DFT results

Crystal & Symmetry & System & Method & Density of states within about 0.4 eV of the Fermi level [states/eV per atom] \\
\hline
tetragonal AgCu$_{15}$Al$_{4}$ & P4/mmm & germanium substituting for aluminum (site 2 of 2), 25% Ge & HISS & 0.215 \\
trigonal ordered TaW$_{0.5}$Mo$_{0.5}$S$_{4}$ & P3m1 & yttrium substituting for tantalum (site 1 of 2), 1 in 6 & v2-sregTM & 0.286 \\
monoclinic TaMo$_{2}$S$_{3}$Se$_{3}$ & Cm & neutral selenium vacancy (site 2 of 3), 27-atom cell & r²SCAN+D3(BJ) & 0.379 \\
La6SiP2Se3 & C2/m & - & r2SCAN meta-GGA & 0.338 \\